DFT-LDA gives a 2D sheet of TiPt2S2Se4 (-2% uniaxial strain along a shortest lattice vector) (remark: doubtful) an electron effective mass of 0.78 m_0. DFT-LDA gives ScCuF4 (R-3m, rhombohedral) a computed E_gap of 0.56 eV. HSE06 hybrid DFT predicts that Sc2AlN3 (P-3m1, trigonal) (+1.2% uniaxial strain along [0001]) has a computed smallest direct gap of 3.036 eV. PBE0@PBE gives InAlN2 (P3m1, trigonal) a computed E_gap of 2.57 eV. In the lab, Al0.5In0.5N (alloy, wurtzite, P63mc) shows an optical gap of 2.56 eV (film, sputtered on sapphire, degenerate n-type 10^20-10^21 cm-3, Burstein-Moss shifted). MACE-MPA-0 (machine-learned potential) predicts that TaNiSi2 (P4/mmm, tetragonal) has a volume per atom of 13.4 A^3/atom. PET-OMat-S (machine-learned potential) predicts that YSc2InN4 (P2/m, monoclinic) has a G_Hill of 110.0 GPa and a Young's modulus (Voigt–Reuss–Hill average) of 272.2 GPa. MACE-MPA-0 (machine-learned potential) gives SnGeSi2O8 (C2) (+1% biaxial strain in the (010) plane) an energy relative to the unstrained structure of 0.480 meV per atom and an average of the two in-plane principal stresses (tension taken as positive) of 0.464 GPa. PET-MAD-S 1.6 (machine-learned potential) gives PdNi3Ge2Si2 (Pm, monoclinic) (+2% biaxial strain in the (001) plane, other dimensions held) an energy relative to the unstrained structure of 10.45 meV per atom and an average of the two in-plane principal stresses (tension taken as positive) of 6.064 GPa.